Computed values

Compound & Case & Method & Remark & Mean Bader net charge q of the S atoms in the interfacial layer [e] & Minimum S-Al internuclear distance [Å] & Minimum S-Ru internuclear distance [Å] \\
\hline
7.9 S atoms/nm² at the interface between CsCl-type RuAl(110) and CsCl-type RuAl(110) & stack order bottom → top, close-packed rows ∥ & DFT (r2SCAN) & an idealized interface & -0.80 & 2.28 & 2.19 \\